Formula	System	Method	Remark	Result
interstitial F in amorphous In-Ga oxide (In:Ga = 2:1)	Fermi level at the conduction band minimum, against ½F2	DD-PBE0	a learned potential made the glass; not checked against measurements	standard deviation over sites of the formation energy (charge -1) 0.34 eV
fluorine interstitial (F_i) in low-density amorphous InGaZnO4, density 4.75 g/cc	EF − E_CBM = 0, Δμ = 0 with respect to ½F2	HISS	a learned potential made the glass; not checked against measurements	standard deviation over sites of the formation energy (charge -1) 0.28 eV
amorphous indium gallium oxide (In:Ga = 1:1 in atomic ratio) with interstitial oxygen	EF − E_CBM = 0, Δμ = 0 with respect to ½O2	HISS	a learned potential made the glass; not checked against measurements, and a related check on crystals missed	standard deviation over sites of the formation energy (charge 0) 0.19 eV; standard deviation over sites of the formation energy (charge -2) 0.32 eV
O interstitial in amorphous In-Ga-Zn-O (In:Ga:Zn = 3:1:1)	EF − E_CBM = 0, Δμ = 0 with respect to ½O2	hybrid DFT (HSE06)	a learned potential made the glass; not checked against measurements, and a related check on crystals missed	standard deviation over sites of the formation energy (charge 0) 0.21 eV; standard deviation over sites of the formation energy (charge -2) 0.41 eV
Cl_O defect in a-In-Ga-O (In/Ga = 1/2)	EF − E_CBM = 0, vs. ½Cl2 and ½O2	HSE06 (relaxed in HSE06)	a learned potential made the glass; not checked against measurements	standard deviation over sites of the formation energy (charge +1) 0.70 eV
oxygen vacancy in amorphous indium–gallium oxide (In:Ga atomic ratio 3:1)	EF − E_CBM = 0, Δμ = 0 with respect to ½O2	DD-PBE0	a learned potential made the glass; not checked against measurements	standard deviation over sites of the formation energy (charge +2) 0.58 eV
an O vacancy holding one H in amorphous Ga2O3	Fermi level at the conduction band minimum, against ½O2 and ½H2	hybrid DFT (HSE06)	a learned potential made the glass; not checked against measurements	standard deviation over sites of the formation energy (charge +1) 0.40 eV; standard deviation over sites of the formation energy (charge -1) 0.38 eV
F interstitial in amorphous In-Ga-Zn-O (In:Ga:Zn = 2:3:1)	EF − E_CBM = 0, Δμ = 0 with respect to ½F2	HSE06 (relaxed in HSE06)	a learned potential made the glass; not checked against measurements	standard deviation over sites of the formation energy (charge -1) 0.31 eV
oxygen vacancy (V_O) in amorphous indium gallium zinc oxide with In:Ga:Zn = 1:3:6	EF − E_CBM = 0, Δμ = 0 with respect to ½O2	hybrid DFT (HSE06)	a learned potential made the glass; not checked against measurements	standard deviation over sites of the formation energy (charge +2) 0.68 eV
Cl interstitial in amorphous In-Ga-Zn-O (In:Ga:Zn = 5:1:6)	EF − E_CBM = 0, Δμ = 0 with respect to ½Cl2	DD-PBE0	a learned potential made the glass; not checked against measurements	standard deviation over sites of the formation energy (charge -1) 0.39 eV
V_O containing one H in amorphous In_1Ga_4Zn_1O_x	EF − E_CBM = 0, vs. ½O2 and ½H2	HISS	a learned potential made the glass; not checked against measurements	standard deviation over sites of the formation energy (charge +1) 0.42 eV
an O vacancy holding one H in amorphous In-Ga oxide (In:Ga = 1:5)	Fermi level at the conduction band minimum, against ½O2 and ½H2	DFT (r2SCAN)	a learned potential made the glass; not checked against measurements	standard deviation over sites of the formation energy (charge +1) 0.35 eV
interstitial Cl in amorphous In-Ga-Zn oxide (In:Ga:Zn = 1:1:2)	Fermi level at the conduction band minimum, against ½Cl2	HSE06 (relaxed in HSE06)	a learned potential made the glass; not checked against measurements	standard deviation over sites of the formation energy (charge -1) 0.30 eV
an O vacancy holding one H in amorphous In-Ga-Zn oxide (In:Ga:Zn = 2:1:3)	Fermi level at the conduction band minimum, against ½O2 and ½H2	DFT (r2SCAN)	a learned potential made the glass; not checked against measurements	standard deviation over sites of the formation energy (charge +1) 0.37 eV
Cl interstitial in amorphous In-Ga-Zn-O (In:Ga:Zn = 2:2:1)	EF − E_CBM = 0, Δμ = 0 with respect to ½Cl2	DFT (r2SCAN)	a learned potential made the glass; not checked against measurements	standard deviation over sites of the formation energy (charge -1) 0.54 eV
N on O's site in amorphous In-Ga-Zn oxide (In:Ga:Zn = 3:2:1)	Fermi level at the conduction band minimum, against ½N2 and ½O2	HISS	a learned potential made the glass; not checked against measurements, and a related check on crystals missed; a single hole may be bound too weakly	standard deviation over sites of the formation energy (charge 0) 0.27 eV
interstitial H in amorphous In-Zn oxide (In:Zn = 1:5)	Fermi level at the conduction band minimum, against ½H2	DFT (r2SCAN)	a learned potential made the glass; not checked against measurements; some of its traps are shallow in r2SCAN, and may ionise in a larger cell	standard deviation over sites of the formation energy (charge -1) 0.39 eV
substitutional chlorine impurity (Cl_O) in amorphous In-Ga-Zn-O of composition In:Ga:Zn = 2:1:2	EF − E_CBM = 0, vs. ½Cl2 and ½O2	HISS	a learned potential made the glass; not checked against measurements	standard deviation over sites of the formation energy (charge +1) 0.42 eV
substitutional fluorine impurity (F_O) in amorphous In-Ga-Zn-O of composition In:Ga:Zn = 4:2:3	EF − E_CBM = 0, vs. ½F2 and ½O2	DFT (r2SCAN)	a learned potential made the glass; not checked against measurements; some of its traps are shallow in r2SCAN, and may ionise in a larger cell	standard deviation over sites of the formation energy (charge -1) 0.43 eV
N_O defect in a-In-Zn-O (In/Zn = 1/1)	EF − E_CBM = 0, vs. ½N2 and ½O2	DD-PBE0	a learned potential made the glass; not checked against measurements, and a related check on crystals missed; a single hole may be bound too weakly	standard deviation over sites of the formation energy (charge 0) 0.26 eV
amorphous indium zinc oxide (In:Zn = 1:3 in atomic ratio) with interstitial fluorine	EF − E_CBM = 0, Δμ = 0 with respect to ½F2	HISS	a learned potential made the glass; not checked against measurements	standard deviation over sites of the formation energy (charge -1) 0.23 eV
Cl on O's site in amorphous In-Zn oxide (In:Zn = 5:1)	Fermi level at the conduction band minimum, against ½Cl2 and ½O2	DD-PBE0	a learned potential made the glass; not checked against measurements; the sites that gave a value needn't be typical; some sites trap no further electrons; some of its traps are shallow in r2SCAN, and may ionise in a larger cell	standard deviation over sites of the formation energy (charge -1) 0.55 eV
an O vacancy holding one H in amorphous In-Ga-Zn oxide (In:Ga:Zn = 1:1:4)	Fermi level at the conduction band minimum, against ½O2 and ½H2	HSE06 (relaxed in HSE06)	a learned potential made the glass; not checked against measurements	standard deviation over sites of the formation energy (charge +1) 0.34 eV
an O vacancy holding two H in amorphous In-Ga-Zn oxide (In:Ga:Zn = 1:3:2)	Fermi level at the conduction band minimum, against ½O2 and ½H2	HSE06 (relaxed in HSE06)	a learned potential made the glass; not checked against measurements	standard deviation over sites of the formation energy (charge +2) 0.49 eV; standard deviation over sites of the formation energy (charge 0) 0.28 eV
V_O containing one H in amorphous In_2Ga_1Zn_1O_x	EF − E_CBM = 0, vs. ½O2 and ½H2	hybrid DFT (HSE06)	a learned potential made the glass; not checked against measurements; some of its traps are shallow in r2SCAN, and may ionise in a larger cell	standard deviation over sites of the formation energy (charge -1) 0.51 eV
amorphous gallium zinc oxide (Ga:Zn = 1:5 in atomic ratio) with interstitial hydrogen	EF − E_CBM = 0, Δμ = 0 with respect to ½H2	DFT (r2SCAN)	a learned potential made the glass; not checked against measurements	standard deviation over sites of the formation energy (charge +1) 0.25 eV; standard deviation over sites of the formation energy (charge -1, counting only the hydride at -1) 0.29 eV
H interstitial in amorphous In-Ga-Zn-O (In:Ga:Zn = 1:2:1)	EF − E_CBM = 0, Δμ = 0 with respect to ½H2	DD-PBE0	a learned potential made the glass; not checked against measurements	standard deviation over sites of the formation energy (charge +1) 0.28 eV; standard deviation over sites of the formation energy (charge -1, counting only the hydride at -1) 0.38 eV
an O vacancy in amorphous Ga-Zn oxide (Ga:Zn = 1:1)	Fermi level at the conduction band minimum, against ½O2	HSE06 (relaxed in HSE06)	a learned potential made the glass; not checked against measurements	standard deviation over sites of the formation energy (charge +2) 0.90 eV; standard deviation over sites of the formation energy (charge 0) 0.35 eV